Task: estimate the DFT-LDA result for Pb<sub>3</sub>SnSeTe<sub>3</sub> (P4/mmm) (under biaxial strain of +3% in the (001) plane, other dimensions fixed) (remark: without LO-TO splitting).
Answer: highest optical phonon frequency at Γ 125 cm⁻¹

Task: estimate the HSEsol result for SrCaAl (P4/nmm) (with the lattice vectors of SrCaZn) (remark: without LO-TO splitting).
Answer: highest optical phonon frequency at Γ 215 cm⁻¹

Q: What does r2SCAN meta-GGA give for CdSc3N (Pm-3m) (remark: without LO-TO splitting)?
A: The highest optical phonon frequency at Γ is 436 cm⁻¹.

Q: What does DFT (PBEsol) give for In<sub>4</sub>N<sub>2</sub>PSb (P3m1) (with the lattice vectors of In<sub>4</sub>N<sub>2</sub>PAs) (remark: without LO-TO splitting)?
A: The highest optical phonon frequency at Γ is 504 cm⁻¹.

Task: estimate the HSE06 hybrid DFT result for TaSc<sub>2</sub>Ru<sub>3</sub> (P4/mmm) (with the lattice vectors of TaTi<sub>2</sub>Ru<sub>3</sub>) (remark: without LO-TO splitting).
Answer: highest optical phonon frequency at Γ 376 cm⁻¹

Q: What does SevenNet-0 (machine-learned potential) give for CdAl4P4Te (R3m) (remark: without LO-TO splitting)?
A: The highest optical phonon frequency at Γ is 410 cm⁻¹.

Task: estimate the HSE06 hybrid DFT result for BaCo<sub>2</sub>Sb<sub>2</sub> (I4/mmm) (with the lattice vectors of BaRh<sub>2</sub>Sb<sub>2</sub>) (remark: doubtful: the run may have ended in a false, metastable or unconverged electronic or spin state; without LO-TO splitting).
Answer: highest optical phonon frequency at Γ 254 cm⁻¹

Task: estimate the DFT (PBEsol) result for La<sub>4</sub>SiSeS<sub>2</sub> (P2/m) (remark: without LO-TO splitting).
Answer: highest optical phonon frequency at Γ 276 cm⁻¹

Task: estimate the rev-vdW-DF2 result for Ir (R-3m) (remark: without LO-TO splitting).
Answer: highest optical phonon frequency at Γ 192 cm⁻¹

Q: What does PET-OMAD-S (machine-learned potential) give for TaRh<sub>2</sub> (Cmmm) (+1.6% equibiaxial strain in (001)) (remark: without LO-TO splitting)?
A: The highest optical phonon frequency at Γ is 225 cm⁻¹.

Q: What does r2SCAN meta-GGA give for Mg<sub>2</sub>Zn<sub>2</sub>SSe<sub>3</sub> (P3m1) (uniaxial strain ε = -1% along [11-20]) (remark: without LO-TO splitting)?
A: The highest optical phonon frequency at Γ is 374 cm⁻¹.

Task: estimate the MACE-MPA-0 (machine-learned potential) result for TaNiGa (P-6m2) (remark: without LO-TO splitting).
Answer: highest optical phonon frequency at Γ 264 cm⁻¹